[DFT-PBEsol] Sc5RuAl4 (110) in P4/mmm, 9.3 Å film: surface energy = 1.61 J/m²
[MEAM (force field)] Fe3Co2Ni2 (11-20) in R3m, 4.9 Å film: surface energy = 2.17 J/m²
[DFT-PBEsol] MgZr2Pt (110) in P4mm, 9.4 Å film: surface energy = 1.58 J/m²
[SevenNet-l3i5 (machine-learned potential)] Mg5Zr4 (100) in I4/mmm, 9.8 Å film: surface energy = 0.87 J/m²
[r2SCAN+SOC] CdHg2Zn2Te5 (010) in R3m, 4.5 Å film (remark: doubtful: it includes the strain energy of another functional's geometry): surface energy = 0.17 J/m²
[EAM (force field)] Co2Pt in C2/m, (100) surface, 3.9 Å film: surface energy = 2.88 J/m²
[DFT (r2SCAN)] MgZn4Se4Te (010) in Imm2, 6.1 Å film: surface energy = 0.44 J/m²
[DFT-PBEsol] MnFe3PtPd (110) in Pmm2, 8.5 Å film (remark: doubtful): surface energy = 2.36 J/m²
[LDA (VWN)] InAu2SnBi (001) in C2/m, 8.1 Å film (remark: doubtful: it includes the strain energy of another functional's geometry): surface energy = 0.50 J/m²
[DFT (LDA)] Cs2NaTiBr6 (110) in Fm-3m, 15.4 Å film (remark: doubtful: it includes the strain energy of another functional's geometry): surface energy = 0.28 J/m²
[DFT-PBEsol] HgZn4S2Te3 (11-20) in R3m, 6.2 Å film: surface energy = 0.23 J/m²
[MS1] CuZn3Ga (100) in Cmcm, 6.4 Å film (remark: doubtful: it includes the strain energy of another functional's geometry): surface energy = 0.91 J/m²
[DFT (r2SCAN)] Fe2HfSi2 in Pbcm, (010) surface, 13.9 Å film (remark: doubtful: it includes the strain energy of another functional's geometry): surface energy = 2.32 J/m²
[DFT-PBEsol] La3RhPt2In3 in P-62m, (10-10) surface, 13.3 Å film: surface energy = 1.21 J/m²
[EAM (force field)] Au6CuAl2 in Fmmm, (001) surface, 6.2 Å film: surface energy = 0.98 J/m²
[DFT-PBEsol] Tl2CdGeS4 (001) in I-42m, 6.5 Å film: surface energy = 0.79 J/m²